PdGeO₂ in R3̄m, #166, under biaxial strain of -2.4% in the (0001) plane by MACE-MPA-0 (machine-learned potential) → total energy per atom referenced to zero strain 7.023 meV atom⁻¹, mean in-plane stress σ∥ (positive = tensile) -3.929 GPa